At the r2SCAN+rVV10 level, a surface Mo atom (bonded to 2 O and 10 Mo, and to O of the adsorbate; 1.1 Å below the adsorbate-free surface's top heavy atom) beside intact adsorbed CF3COOH on Mo(110)-(2×1) with 0.5 ML of O in threefold hollow sites (surface coverage 0.89 nm⁻²) (remark: at best metastable, as a reacted form is lower) shows a smallest bonded Mo–O distance of 2.07 angstrom, a longest Mo–O bond length of 2.09 angstrom, a length of the shortest molybdenum–molybdenum bond of 2.61 angstrom, a maximum bond distance r_max(Mo–Mo) of 3.18 angstrom and an interatomic distance of the Mo-O bond (substrate to adsorbate) of 2.26 angstrom.